| compound | space group | functional | K_0 [GPa] | experimental value |
|---|---|---|---|---|
| GaAlNP | Pmc21 | DFT-PBEsol | 126 | - |
| MgSiO3 | C2/m | SevenNet-l3i5 (machine-learned potential) | 119 | MgSiO3 (perovskite, Pnma): bulk modulus 245 GPa (single crystal, 295 K, aggregate value from single-crystal moduli, Brillouin scattering) |
| TiGe2O6 | C2 | MACE-MPA-0 (machine-learned potential) | 24 | - |
| Rh2CdGe3 | Fmm2 | SevenNet-0 (machine-learned potential) | 133 | - |
| TiVCo6N2 | Fm-3m | MACE-MPA-0 (machine-learned potential) | 239 | - |
| Cs4TlIn3I8 | P-3m1 | PET-OMAD-S (machine-learned potential) | 13 | - |
| Li2TaNbO6 | R-3 | DFT-PBEsol | 148 | - |
| Cu3Au-type PtCu3 | - | PET-OMat-S (machine-learned potential) | 174 | - |